Calculated properties

We ran r2SCAN+SOC on the (100) Zr5TiC6 surface (space group C2/m) (t_film = 13.8 Å) (remark: doubtful: it includes the strain energy of another functional's geometry) and found that its γ_surf is 1.62 J m⁻².
We ran PET-OMat-S (machine-learned potential) on neutral antisite Rh on the In sublattice in Nb2Rh2InSb (space group I-42d) (pure-element reservoirs, 24-atom supercell) and found that its defect formation energy is 1.99 eV.
When SrCa3Rh (space group P-1) is calculated with GGA-PBEsol, the mean atomic volume is 34.3 Å³ per atom.
When a neutral missing O atom (site 3 of 4) in GeNO2 (space group Pm) (pure-element reservoirs, 32-atom supercell) is calculated with r2SCAN+D3(BJ), the defect formation energy is 3.78 eV.
When Sb substituting for Pb in Sr2PbSnO6 (space group P21/c) (1 in 4) is calculated with r2SCAN+SOC, the substitutional energy is -2.14 eV.
We ran SevenNet-l3i5 (machine-learned potential) on MgMo4Ir5 (space group P4/mmm) and found that its lowest zone-centre optic mode frequency (negative when imaginary) is 45.52 cm⁻¹.
We ran r²SCAN on an Y dopant on a Ba site (site 2 of 2) in Ba3Hf2BiO9 (space group P-3) (1 of 9 replaced) (remark: doubtful: the average over energy may be far from the value at the Fermi level itself, and can even change the other way) and found that its density of states within about 0.4 eV of the Fermi energy is 0.178 states/eV per atom.
When Ga5NAs4 (space group Imm2) is calculated with HSE06 (remark: doubtful: it includes the strain energy of another functional's geometry), the E_f is -0.33 eV per atom.
When the (010) surface of Ti4CoAl3 (space group Cm) (6.0 Å film) is calculated with HSE06 (remark: doubtful: it includes the strain energy of another functional's geometry), the γ_surf is 1.91 J m⁻².
When the (10-11) Fe3Ge2 surface (space group R-3m) (t_film = 16.7 Å) is calculated with r²SCAN, the total magnetic moment per atom is 1.41 μB/atom.
We ran LDA on the (010) surface of Cs2Li3I5 (space group C2/m) (9.3 Å film) (remark: doubtful: it includes the strain energy of another functional's geometry) and found that its γ_surf is 0.22 J m⁻².
When the (100) surface of BaGaSbF (space group P4/nmm) (9.6 Å film) is calculated with HSE06, the calculated band-gap energy is 0.56 eV.